With PBEsol on HSE06 geometries, we obtain for As replacing Si adjacent to Ti replacing Si in 4H-SiC (4H polytype, charge 0, spin 1/2, on the hexagonal site of Si and the quasi-cubic site of Si, about Cs symmetry, nucleus: C with 3 Si at 1.89 to 1.91 Å and 1 As at 1.94 Å, 4.96 Å from the atom with the most spin) an A_iso(¹³C) of 15.4 MHz, a dipolar part of the ¹³C hyperfine interaction, (A∥ − A_iso)/2 of 2.04 MHz and a site spin magnetisation (Voronoi-cell integration) of 0.022 electrons.